First-principles data

We ran HSE06 on As substituting for N in Ga3AlN3P [R3m] (1 in 12) (remark: doubtful) and found that its computed widest gap near the Fermi level is 0.450 eV.

We ran HSE06 on the (1 0 0) surface of Na3CoO2 [P4_2/mnm, no. 136] (9.3 Å film) and found that its net magnetic moment is 0.33 μB per atom.